Computed values

Formula; Space group; Case; Method; Remark; Result
polar orthorhombic (Pca21) ZrO2 with uncompensated vacancies on 1.56% of the O sites; -; (111) film at 0% biaxial strain, Zr32O63 cell, single domain, axis 1 the long one and 3 along the polarization as counted from fluorite; r2SCAN+rVV10; not checked against measurements; "piezoelectric constant e33 -1.84 C/m²; piezoelectric constant e31 -1.57 C/m²; piezoelectric constant e32 -1.88 C/m²; piezoelectric constant e15 -0.23 C/m²; piezoelectric constant e24 0.72 C/m²"
β-phase Si3N4(0001) covered by 6.0 OH and 6.0 NH per nm²; -; "reaction C3H9Si* + H2O → C3H10OSi + H* at a full inhibitor layer of (dimethylamino)trimethylsilane (bound by SiMe3(NMe2) + H* → SiC3H9* + C2H7N; 2.0 per nm²), slab cell with a surface area of 1.50 nm²"; r2SCAN+rVV10; the slab has a lower form; "Bader charge of the reacting Si atom at the transition state 3.03 e; Bader charge of the reacting H atom at the transition state 0.66 e"
CFBr⁺ + F dissociation pathway of isolated CF2Br⁺; -; -; ωB97M-V//ωB97X-D3(BJ); not checked against measurements; dissociation energy at 0 K 5.57 eV
reaction Al(CH3)3Cl* + Cu* → Al(CH3)2Cl* + Cu(CH3)* on Cu(111); -; -; optB88-vdW//rev-vdW-DF2; this method puts whole depositions too far uphill; reaction energy (each species adsorbed separately) -0.46 eV
first intermediate along the reaction coordinate for breaking the Si-N bond of Si(NH2)2F-NHSiH3 (a cluster representing silicon nitride) with HF2⁻ in aqueous medium; -; "4 further explicit waters, etchant at 1 mol/L, associative path; at this point: adduct"; B3LYP-D4/C-PCM; -; Si-N distance (bond to the leaving group) 1.738 Å
Kr–Au pair (neutral atoms, isolated); -; lowest state found, referenced to the free atoms; scalar-relativistic CCSD(T); not checked against measurements; "interaction energy (1.1 Å apart) 152.5 eV; interaction energy (1.2 Å apart) 98.00 eV; interaction energy (1.3 Å apart) 63.80 eV; interaction energy (1.4 Å apart) 41.82 eV; interaction energy (1.5 Å apart) 27.47 eV; interaction energy (1.6 Å apart) 18.02 eV"
Hf2Si2O5N2 with an amorphous structure; -; reaction Hf-O + H2O → Hf-OH + H-O of one molecule with one Hf-O bond, one typical scissile bond (2.11 Å), attack at Hf bearing 4 O and 2 N, leaving-group O attached to 1 Si and 2 Hf at 97° and 100° to the scissile bond; rev-vdW-DF2 on r2SCAN+rVV10 geometries; "the same calculation in r2SCAN+rVV10 missed its lab check on reaction energies; a learned potential made the glass; other bonds change too; the search is unsure in glasses with a metal; the attacked bond doesn't fully break"; reaction energy (from the free gas and the empty glass, negative if favourable) 0.16 eV
zinc oxide (ZnO); P6_3mc; Co replacing Zn at the I1 fault, (0001) plane,, net charge 0 e; HSE06 on r2SCAN geometries; not checked against measurements; segregation energy (on the site nearest the fault plane, negative if bound) -0.005 eV
the reaction CH3NHCCH2* → CH2CNHCH2* + H* on Co(0001); -; -; rev-vdW-DF2; -; "C-H distance in the transition state (breaking bond) 1.50 Å; magnitude of the transition state's imaginary frequency (rigid slab) 938 cm-1; net Bader charge on the adsorbate in the transition state -0.58 e; zero-point correction to the forward barrier -0.16 eV"
amorphous oxide of In and Ga in the atomic ratio 1:5; -; "In atom (neighbours O at 2.09, 2.12, 2.18, 2.23 and 2.28 Å; nearest metal Ga at 3.13 Å; 6.49 Å from the defect) at an O vacancy holding one H (charge 0; as H on metal; the missing O was bonded to 3 Ga; nearest metals Ga at 1.7 Å, Ga at 1.8 Å, Ga at 2.2 Å, Ga at 3.4 Å and Ga at 3.5 Å)"; HSE06 on r2SCAN geometries; "not checked against measurements; a learned potential made the glass; it may ionize in a larger cell; this method's Ga and In couplings were 30 to 70% too small in two measured radicals; the isotropic part lacks core polarization; this form is never the stable one in HSE06"; "isotropic ¹¹⁵In hyperfine coupling 159 MHz; principal ¹¹⁵In hyperfine value (smallest in size) 158 MHz; principal ¹¹⁵In hyperfine value (middle in size) 158 MHz; principal ¹¹⁵In hyperfine value (largest in size) 161 MHz"
4H-BiScO3; -; relaxed to zero stress; r2SCAN+rVV10; "not checked against measurements; the 4H hexagonal cell's phonons weren't tested"; energy relative to the perovskite phase 384.9 meV per formula unit
SiCl2I/RhSi(011) (MnP-type, Si-terminated, axes b < a < c); -; -; RPBE//rev-vdW-DF2; the same calculation in rev-vdW-DF2 missed its lab check; formation energy (against HCl(g), SiH4(g), HI(g) and H2(g)) -2.42 eV
La-doped polar orthorhombic Hf0.5Zr0.5O2 (Pca2₁) with La on 6.25% of cation sites and charge-compensating vacancies on 1.56% of O sites; -; (111) thin film under -1% epitaxial strain, equal biaxial, one Hf15Zr15La2O63 SQS supercell, single-domain, Cartesian 1 along the longest lattice vector of the polar cell, 3 along +P with fluorite as the zero of polarization; r2SCAN+rVV10; not checked against measurements; "elastic constant C44 89 GPa; elastic constant C55 84 GPa; elastic constant C66 117 GPa"
Ni segregated at the Σ9 (114)[1-10] symmetric tilt grain boundary in bcc W; -; solute in its most stable interstitial site, area per solute 0.85 nm²; DFT (r2SCAN); this method missed its lab check; segregation energy from a substitutional site in bulk W (negative if bound) -1.64 eV
the aqueous equilibrium [Mn(H2O)6]³⁺ ⇌ [Mn(OH)(H2O)5]²⁺ + H⁺; -; -; PBE0-D3(BJ)/SMD//B3LYP-D4 with no outer waters and a literature proton hydration energy; "the same calculation in ωB97M-V/SMD missed its lab check; the method's mean absolute error on like measurements is 4.1 log units"; pKa at 25 °C -11.7
He–Tl pair (neutral atoms, isolated); -; lowest electronic state found, head-on collision, vs. center-of-mass energy; scalar-relativistic MP2; not checked against measurements; "distance of closest approach (at 300 eV) 0.4906 Å; distance of closest approach (at 1000 eV) 0.3106 Å; distance of closest approach (at 3000 eV) 0.1883 Å"
Ta-substituted R3m InGaZnO4 (In-site fraction 6.25%, dopant density 7.7×10²⁰ cm⁻³); -; non-SOC calculation, crystal with distinct Ga and Zn layers, ordered array of charge-neutral dopants, undoped lattice constants from r2SCAN; TASK on r2SCAN geometries; not checked against measurements; "Fermi level above the conduction band edge (undoped host with as many electrons in rigid bands) 1.326 eV; density of states at the Fermi level (undoped host with as many electrons in rigid bands) 2.2e+21 per eV per cm³"
gas-phase dissociation SnMeF3 → SnF3 + CH3; -; -; B2GP-PLYP-D3(BJ)//ωB97X-D3(BJ); not checked against measurements; bond dissociation energy at 0 K 3.02 eV
gaseous MoCp2Br; -; name: bromobis(cyclopentadienyl)molybdenum; binary-encounter-Bethe (BEB) theory on Hartree-Fock orbitals with an ωB97M-V threshold; "not checked against measurements; its ionization threshold is unsure; Hartree-Fock's electronic state may differ from DFT's"; "total electron-impact ionization cross section at 50 eV 29.9 Å²; total electron-impact ionization cross section at 70 eV 31.1 Å²; total electron-impact ionization cross section at 100 eV 30.0 Å²; total electron-impact ionization cross section at 200 eV 23.5 Å²; total electron-impact ionization cross section at 500 eV 13.6 Å²; total electron-impact ionization cross section at 1000 eV 8.24 Å²"
CH2CCHCCH* → CHCCHCCH* + H* on the Al-terminated RuAl(100) surface; -; -; harmonic transition-state theory on optB88-vdW//rev-vdW-DF2; the same calculation in rev-vdW-DF2 missed its lab check on barriers; "log10 of the forward rate constant in s⁻¹ (200 °C) 3.9; log10 of the forward rate constant in s⁻¹ (300 °C) 5.5; log10 of the forward rate constant in s⁻¹ (400 °C) 6.7; log10 of the backward rate constant in s⁻¹ (300 °C, per site at unit coverages) 4.9; log10 of the reaction probability per collision from the gas (300 °C) 0.0"
Ta at the Σ11 (332)[1-10] symmetric tilt grain boundary in bcc Mo; -; substituting on the most open Mo site, one solute atom per 0.93 nm²; DFT (r2SCAN); this method missed its lab check; segregation energy from a substitutional site in bulk Mo (negative if bound) -0.11 eV
gas-phase dissociative ionization e⁻ + Si(vinyl)F → Si(vinyl)⁺ + F + 2 e⁻; -; -; PBE0-D3(BJ)//ωB97X-D3(BJ); not checked against measurements; thermochemical threshold energy at 0 K 12.91 eV
gas-phase EI fragmentation pathway AlH2(OSiH3) + e⁻ → [AlH2]⁺ + SiH3O + 2e⁻; -; -; r2SCAN-D4//ωB97X-D3(BJ); not checked against measurements; thermochemical threshold energy at 0 K 12.83 eV
diamond cubic Si; Fd-3m; Ta on Si's site, charge -1, spin 1, about Td symmetry, nucleus: Si with 4 Si at 2.36 Å, 8.05 Å from the atom with the most spin, mean of 24 alike; hybrid DFT (HSE06); -; net spin on the atom (in its Voronoi cell) 0.001 electrons
monoclinic HfO2; P21/c; interstitial O, net spin 1 μB at charge +1 and 0 μB at charge 0; DD-r2SCAN; "one vibration describes it poorly; from an extrapolated curve; such values missed their lab check"; Huang Rhys factor (charge +1, from the geometry of charge 0) 49
S atom elimination from CoS2 upon gas-phase electron capture to leave the CoS⁻ anion; -; -; ωB97M-V//ωB97X-D3(BJ); "not checked against measurements; a ground state's spin is unsure"; thermochemical threshold energy at 0 K 0.93 eV
bare, unpassivated (101) surface of the anatase polymorph of TiO2; -; "surface O atom (bonded to O and 3 Ti; 0.5 Å below the adsorbate-free surface's top heavy atom; one of 2 alike) beside reacted F2 (split into 2 × F (on Ti)), adsorbate coverage of 0.86 per nm²"; PBEsol ΔSCF on r2SCAN+rVV10 geometries; "its lab check passed, but had no case like this; other products may be lower; less sure, as electrons probably drifted into a level that the hole pulls down"; "core-level O 1s binding energy (from the vacuum level of the adsorbate-free surface, calibrated to one measured line) 538.10 eV; core-level O 1s binding-energy shift (relative to the substrate's own line) 2.43 eV"
CH2CHCHCO(ads) on Ir(211); -; -; detailed balance with unit sticking on RPBE//rev-vdW-DF2; the same calculation in rev-vdW-DF2 missed its lab check on binding energies; "log10 of the desorption rate constant in s⁻¹ (200 °C) -6.8; log10 of the desorption rate constant in s⁻¹ (300 °C) -2.4; log10 of the desorption rate constant in s⁻¹ (400 °C) 0.7"
a (001) superlattice of rutile TiO2 and HfO2; -; 3 and 1 cation planes in turn, stress-free, space group Imma, the ideal rutile cell's axes a ≤ b; PBEsol on r2SCAN+rVV10 geometries; not checked against measurements; "mean Born effective charge of O along a -2.89 e; mean Born effective charge of O along b -2.89 e; mean Born effective charge of O along c -3.50 e"
gas-phase reaction SiCl3N(CH3)2 → SiCl3N(CH2)(CH3) + H; -; -; a collision-limit estimate on r2SCAN-D4//PBE0-D3(BJ) with Lindemann falloff; not checked against measurements; log10 of an upper bound on the rate constant in s⁻¹ (300 °C, in 100 Pa of N2) -16.2
amorphous oxide of Ga and Zn in the atomic ratio 1:1; -; interstitial H (charge -1); DFT (r2SCAN); "not checked against measurements; a learned potential made the glass; without the cell's charged background, about 0.2 eV higher per unit of positive charge; with the core hole its sign may differ; some sites include a lasting rearrangement of the glass; most sites probably have a lower form"; "initial-state O 1s binding-energy shift (averaged over the O within 4 Å of the defect, relative to the same atoms without it, mean over 8 sites) -0.10 eV; initial-state O 1s binding-energy shift (averaged over the O within 4 Å of the defect, relative to the same atoms without it, lowest of 8 sites) -0.19 eV; initial-state O 1s binding-energy shift (averaged over the O within 4 Å of the defect, relative to the same atoms without it, highest of 8 sites) -0.02 eV"
transition state for MoCl5 + Si(OH)2(OSiH3)2 → Mo(OSi(OH)(OSiH3)2)Cl4 + HCl in the gas phase; -; "doublet path; second reactant: a molecular model of a geminal silanol; surface modeled: silica"; ωB97X-D3(BJ); -; "H-Cl distance (forming bond) 1.49 Å; H-Cl Mayer bond order (forming bond) 0.58"